Simulation summary

PBEsol gives Mg/Zr co-substituted wurtzite AlN with cation-site fractions of 16.7% Mg and 16.7% Zr ((0001) film at +1% biaxial strain, one quasi-random Al32Mg8Zr8N48 cell) (remark: not checked against measurements) a clamped static relative permittivity perpendicular to the c axis of 10.16 and a static dielectric constant along c at fixed strain of 14.56.